| Crystal | Case | Functional | Remark | Quadrupole coupling C_Q of ¹⁷O [MHz] |
|---|---|---|---|---|
| amorphous InGaZnO4 of low density (5.24 g/cm³) | O atom (bonded to 1 In, 1 Ga and 1 Zn; 2.88 Å from the defect) at an O vacancy holding one H (charge -1; as H on metal; the missing O was bonded to 1 In, 1 Ga and 1 Zn; nearest metals Ga at 1.7 Å, Zn at 1.9 Å, Zn at 2.9 Å, In at 3.2 Å and In at 3.6 Å) | LAK on r²SCAN geometries | such values missed their lab check; a learned potential made the glass; it may ionize in a larger cell; metals trap two of the electrons, and in HSE06 such forms are almost never as stable as charge +1 | 4.72 |